homogeneous gas-phase ligand metathesis NbF$_5$ + SiH$_3$N(CH$_3$)$_2$ → Nb(N(CH$_3$)$_2$)F$_4$ + SiH$_3$F
functional: PW6B95-D3(BJ)//ωB97X-D3(BJ)
remark: not checked against measurements
reaction enthalpy ΔH$_r$ (298 K): -41.5 kJ/mol

isolated system of one neutral molybdenum atom and one neutral iridium atom, ΔE = E$_{pair}$ − ΣE_atom, lowest electronic state identified
functional: scalar-relativistic PBE0
remark: not checked against measurements
interatomic potential at 0.35 Å: 10785.2 eV
interatomic potential at 0.4 Å: 7400.0 eV
interatomic potential at 0.45 Å: 5156.0 eV
interatomic potential at 0.5 Å: 3644.6 eV
interatomic potential at 0.6 Å: 1961.6 eV
interatomic potential at 0.7 Å: 1129.4 eV

lone iridium adatom at an A step on Ir(111) whose edge has zinc in every second site
functional: GGA-PBEsol
remark: the same calculation in r2SCAN+rVV10 missed its lab check on barriers; the adatom is metastable, as it's lower once it enters or rearranges the surface; the added element's arrangement is assumed
upper-terrace diffusion barrier (hopping): 0.531 eV
activation energy for adatom hopping along the foot of the step: 1.449 eV
downhill hopping barrier across the step, from the upper edge: 1.142 eV
Ehrlich–Schwöbel barrier via hopping (saddle-point energy at the step minus that on the terrace): 0.456 eV
downhill exchange barrier at the step, from the upper edge: 0.065 eV
Ehrlich–Schwoebel barrier for exchange (step-descent saddle energy minus terrace saddle energy): -0.621 eV

gas-phase reaction SnMe3(OMe) → SnMe2(OMe) + Me
functional: ωB97M(2)//PBE0-D3(BJ)
BDE_298: 293.1 kJ/mol

a-HfO$_2$/a-In$_3$GaZn$_2$O$_8$ interface with a nearby oxygen vacancy, 0.0 Å into the amorphous HfO2 from interface 2, total charge +2, reaction: H in the O vacancy + H on a nearby anion → the vacancy + H2
functional: HSE06 hybrid DFT
remark: one path at one site in one model; not checked against measurements
backward barrier: 0.13 eV

a polycrystalline fcc Al interconnect line with a 1 nm nonconducting liner, trench twice as deep as wide, 295 K, diffuse walls, grains as long as the conductor is wide
functional: r²SCAN + a Boltzmann-Landauer line model
remark: not checked against measurements; some of the line model's inputs missed their lab checks; the comparison may favor copper
R$_{line}$/R_Cu (1 nm liner) in a 10 nm wide trench: 1.20
R$_{line}$/R_Cu (1 nm liner) in a 20 nm wide trench: 1.21
R$_{line}$/R_Cu (1 nm liner) in a 50 nm wide trench: 1.24

a-Al$_2$O$_3$/a-InGaZnO$_4$ interface with a nearby oxygen vacancy, 1.6 Å into the amorphous InGaZnO4 from interface 2, total charge 0, reaction: the O vacancy + H2 → 2 H on its cations
functional: HISS
remark: one path at one site in one model; not checked against measurements
forward barrier height: 1.43 eV
backward barrier: 1.09 eV
energy of the final state relative to the initial state: 0.34 eV

organosilicate glass (SiCOH) with two methyl groups to three Si (modelled as Si27C18O45H54), one CH4 molecule, at one cell's bottleneck, centred 1.4 Å from the nearest atom of the undisturbed glass, closest contact H to H 2.01 Å, at the transition state
functional: r²SCAN+rVV10
remark: the glass is a bond-switching model; what the saddle joins is unconfirmed; the barrier is only a lower bound for its path; one of the path's saddles is unconfirmed, so the barrier may be too low; a lower path may be missing
net AIM charge on the molecule: 0.01 e
longest molecular bond length: 1.092 Å
maximum host-atom displacement: 2.26 Å
strain energy stored in the glass: 0.46 eV

SiF3I adsorbed on Si-terminated C49-TiSi2(021) (axes a < c < b)
functional: RPBE//rev-vdW-DF2
remark: the same calculation in rev-vdW-DF2 missed its lab check
surface binding energy of the adsorbate, E$_b$ (negative if bound): 0.14 eV
E$_f$ (vs. HF(g), SiH$_4$(g), HI(g), H$_2$(g)): -3.84 eV

surface step CHC(CF$_3$)O* + O* → CC(CF$_3$)O* + OH* on the (111) face of rhodium
functional: harmonic transition-state theory on r²SCAN+rVV10//rev-vdW-DF2
remark: the same calculation in rev-vdW-DF2 missed its lab check on barriers; the slab's lower magnetic state isn't used
log10 k$_{fwd}$ (s⁻¹ per site, unit coverages) at 200 °C: -1.4
log10 k$_{fwd}$ (s⁻¹ per site, unit coverages) at 300 °C: 1.2
log10 k$_{fwd}$ (s⁻¹ per site, unit coverages) at 400 °C: 3.0
300 °C reverse rate constant per site at unit coverages, log10(k/s⁻¹): 2.4

electron-induced heterolysis AsH(NH$_2$) → AsH⁺ + NH$_2$⁻ in the gas phase
functional: CCSD(T)//ωB97X-D3(BJ)
remark: not checked against measurements
thermochemical reaction threshold ΔE(0 K): 11.51 eV

O-terminated TiN(111) (1 ML of O on the sites of the next N layer, with H on one third of the O atoms), C atom (bonded to 3 F and C; one of 2 alike) of intact adsorbed hexafluoroacetylacetone (enol), adsorbate coverage of 1.08 per nm²
functional: r²SCAN ΔSCF on r²SCAN+rVV10 geometries
remark: not checked against measurements; an idealized termination; a bond of the surface opens
core-level C 1s binding-energy shift (relative to C bonded to 3 F and C in gaseous Hhfac, 1.32, 1.34, 1.35 and 1.54 Å from its heavy neighbours, after adding the adsorbate-free surface's work function): -3.33 eV
initial-state part of the C 1s shift (relative to C bonded to 3 F and C in gaseous Hhfac, 1.32, 1.34, 1.35 and 1.54 Å from its heavy neighbours, after adding the adsorbate-free surface's work function): -1.71 eV
final-state (screening) part of the C 1s shift (relative to C bonded to 3 F and C in gaseous Hhfac, 1.32, 1.34, 1.35 and 1.54 Å from its heavy neighbours, after adding the adsorbate-free surface's work function): -1.62 eV

Sc-substituted wurtzite GaN (16.7% cation-site substitution), (0001) thin film, in-plane biaxial strain +2%, one Ga$_{40}$Sc$_8$N$_{48}$ quasirandom supercell, homogeneous ferroelectric switching along the path through the planar h-BN-like configuration
functional: r2SCAN meta-GGA
spontaneous polarisation along c, taken as half the switched charge: 117.3 μC/cm²

non-crystalline In–Ga–Zn oxide with [In]:[Ga]:[Zn] = 1:4:1, Zn atom (bonded to 5 O; 2.40 Å from the defect) at an O vacancy holding one H (charge -1; as H on metal; the missing O was bonded to 3 Ga; nearest metals Ga at 1.8 Å, Ga at 2.0 Å, Ga at 2.3 Å, In at 2.8 Å and Ga at 2.9 Å)
functional: HSE06 on r²SCAN geometries
remark: such values missed their lab check; a learned potential made the glass; metals trap two of the electrons, and in HSE06 such forms are almost never as stable as charge +1; includes a lasting rearrangement of the glass
⁶⁷Zn quadrupole coupling constant (C_Q): 14.3 MHz

gas-phase reaction Al(iPr-amd)I2 → Al(CH3)I2 + CH3CH(CH3)NC(CH3)NCHCH3, iPr-amd: N,N'-diisopropylacetamidinate
functional: ωB97M-V//PBE0-D3(BJ)
remark: this method missed its lab check on main-group barriers; the saddle lies below the separated products; a bond opens before this saddle, over an unknown barrier
enthalpy barrier at 298 K for one step: 261.7 kJ/mol

a-Al$_2$O$_3$ (7.2 OH/nm²), reaction Mo(CO)6 → Mo(CO)5* + CO at a full inhibitor layer of benzenethiol (bound by PhSH + OH* → C6H5S* + H2O; 2.7 per nm²), less one molecule per cell,, 10 Pa gas pressure, 1.11 nm² cell
functional: transition-state theory on ωB97M-V//r²SCAN+rVV10
remark: not checked against measurements; one patch of a glass that a learned potential made; the slab has a lower form; with estimated vibrations
log10 of the first-order rate constant for reaction of the adsorbed species, in s⁻¹, at 250 °C: -1.9

gas-phase dissociative electron attachment e⁻ + InCl2(OPh) → InCl(OPh)⁻ + Cl
functional: ωB97M-V//ωB97X-D3(BJ)
remark: not checked against measurements
thermochemical reaction threshold ΔE(0 K): 0.29 eV

cubic GaP (gallium phosphide) in F$\bar{4}$3m, Bi_P at the (110) APB, after a lateral shift from the ideal structure, charge state 0
functional: r²SCAN (VASP)
V$_{rel}$ (far from the fault): 17.2 Å³

tetragonal MgIn in P4/mmm, monocrystalline, zero surface specularity, mean over crystallographic orientations
functional: r²SCAN with spin–orbit coupling + a Boltzmann size-effect model
remark: not checked against measurements; its bulk resistivity comes from a calculation that missed its lab check
electrical resistivity at T = 295 K for a square cross-section interconnect line with 5 nm width: 22.7 μΩ-cm
electrical resistivity at T = 295 K for a square cross-section interconnect line with 10 nm width: 14.1 μΩ-cm
electrical resistivity at T = 295 K for a square cross-section interconnect line with 20 nm width: 9.74 μΩ-cm
electrical resistivity at T = 295 K for a square cross-section interconnect line with 50 nm width: 7.16 μΩ-cm

a-Si$_3$N$_4$ slab terminated by NH$_2$ (4.3 nm⁻²) and NH (4.3 nm⁻²), HfCl4 adsorbed on a full inhibitor layer of benzenethiol (bound by PhSH + NH2* → C6H5S* + NH3; 3.4 per nm²), A = 1.16 nm² per cell
functional: transition-state theory on ωB97M-V//r²SCAN+rVV10
remark: not checked against measurements; one patch of a glass that a learned potential made; the slab has a lower form; with estimated vibrations
log10 of the rate constant for non-dissociative desorption in s⁻¹ at 150 °C: 11.2
log10 of the rate constant for non-dissociative desorption in s⁻¹ at 250 °C: 12.3
log10 of the rate constant for non-dissociative desorption in s⁻¹ at 350 °C: 12.9

non-crystalline In–Ga–Zn oxide with [In]:[Ga]:[Zn] = 1:3:6, O atom (bonded to 1 Ga and 2 Zn at 1.80 to 1.96 Å), defect-free, melt-quenched sample 3
functional: r2SCAN meta-GGA
remark: such values missed their lab check; a learned potential made the glass
C_Q (e²qQ/h) of ¹⁷O: 4.12 MHz
EFG tensor asymmetry: 0.86

CH$_3$C(C)C(C)CH$_2$(ads) → CH$_3$C(C)C(C)CH(ads) + H(ads) on the Ru(10$\bar{1}$1) surface
functional: rev-vdW-DF2
remark: this method missed its lab check
barrier height from the adsorbed reactant to the transition state: 0.69 eV

cubic Mo (molybdenum) in Im$\bar{3}$m, titanium diffusion via vacancies, occupying the Mo lattice site, associated with a missing Mo atom
functional: PBEsol on r²SCAN geometries
remark: not checked against measurements
3D migration barrier: 1.33 eV
peak energy of the highest impurity–vacancy exchange step, measured from the most strongly bound impurity–vacancy pair: 1.17 eV
vacancy–solute binding energy, positive for attraction: -0.06 eV

cubic diamond (carbon), Va$_{\mathrm{C}}$, charge -1, spin 3/2, about Td symmetry, nucleus: C with 3 C at 1.50 Å, with the most spin, mean of 4 alike
functional: r²SCAN on HSE06 geometries
integrated spin magnetization in the atom's Voronoi volume: 0.589 electrons

gaseous CoOBr2, name: dibromooxocobalt
functional: ωB97M-V//ωB97X-D3(BJ)
weight of Br-centered 4p orbitals in the relaxed anion's excess-electron orbital: 68 %
weight of Co-centered 3d orbitals in the relaxed anion's excess-electron orbital: 21 %
weight of O-centered 2p orbitals in the relaxed anion's excess-electron orbital: 11 %
excess-electron orbital RMS radius (optimised anion): 2.2 Å

dissociation of adsorbed cyclo[CH(SiH$_2$)CHCHCHCH] into cyclo[CH(SiH)CHCHCHCH]* and H* on Co/Si-terminated CoSi$_2$(110)
functional: optB88-vdW//rev-vdW-DF2
remark: the same calculation in rev-vdW-DF2 missed its lab check; the saddle has no imaginary mode on a rigid slab
barrier height from the adsorbed reactant to the transition state: 0.36 eV

gas-phase reaction AsH2(iBu) → AsH + isobutane
functional: ωB97M-V//PBE0-D3(BJ)
remark: not checked against measurements; the products need a change of spin
one-step enthalpic barrier at 298 K: 195.7 kJ/mol
ΔG‡ (298 K, 1 bar), one step: 196 kJ/mol
ΔG‡ (500 K, 1 bar), one step: 197 kJ/mol
ΔG‡ (700 K, 1 bar), one step: 198 kJ/mol

regular Si-Si bond with added 2 F near the interface of Si4O5N2 on Si(001), in the silicon, 1.0 Å away from interface 1
functional: HSE06 hybrid DFT
remark: one site in one model; not checked against measurements
−ΔE for the capture of 2 free F atoms, with q = 0 before and after capture: 9.11 eV
binding energy (positive if bound) relative to 2 free F atoms (Fermi level at the VBM of Si): 9.11 eV
binding energy (positive if bound) relative to 2 free F atoms (Fermi level at mid-gap of Si): 9.11 eV
binding energy (positive if bound) relative to 2 free F atoms (Fermi level at the CBM of Si): 9.11 eV

bare Cu(111), band of the bend of NH bonded to C and two Cu (the highest in wavenumber of 4 such; one mode per cell) at the reacting site after the step aniline → NHPh* + H* (aniline dissociates at a bond to H), 0.9 nm² cell
functional: rev-vdW-DF2
remark: such values missed their lab check in r2SCAN+rVV10; the product may have lower forms
harmonic vibrational frequency: 1181 cm-1

amorphous InGaZnO4 (cooled at 270 K/ps), O atom (bonded to 1 In and 3 Zn; 2.96 Å from the defect) at an O vacancy (charge 0; the missing O was bonded to 1 In, 1 Ga and 2 Zn; nearest metals Zn at 1.8 Å, Ga at 1.9 Å, In at 2.0 Å, Zn at 2.5 Å and Zn at 3.7 Å)
functional: r2SCAN meta-GGA
remark: such values missed their lab check; a learned potential made the glass; the sign means little, as η is near 1
C_Q (e²qQ/h) of ¹⁷O: 1.28 MHz
EFG tensor asymmetry: 0.95

gas-phase reaction Ga(triaz) → Ga + triaz, triaz: 1,3-diisopropyltriazenido
functional: a collision-limit estimate on ωB97M-V//PBE0-D3(BJ)
remark: not checked against measurements; unsure, as CCSD(T) disagrees
log10 of an upper bound on the high-pressure rate constant in s⁻¹ at 200 °C: -19.9
log10 of an upper bound on the high-pressure rate constant in s⁻¹ at 300 °C: -13.4
log10 of an upper bound on the high-pressure rate constant in s⁻¹ at 400 °C: -8.9

zinc-blende ZnS, fluorine interstitial migration, path: the lowest for long-range travel, charge -1
functional: r2SCAN meta-GGA
remark: not checked against measurements
migration barrier at a hydrostatic volumetric strain of -1.5%: 1.332 eV
migration barrier at a hydrostatic volumetric strain of +1.5%: 1.365 eV
activation energy for migration in the most favorable orientation, (001) biaxial strain of -2%: 1.268 eV
activation energy for migration in the most favorable orientation, (001) biaxial strain of +2%: 1.287 eV
migration energy at -1% strain under uniaxial stress along [110], most favorable orientation: 1.318 eV
migration energy at +1% strain under uniaxial stress along [110], most favorable orientation: 1.298 eV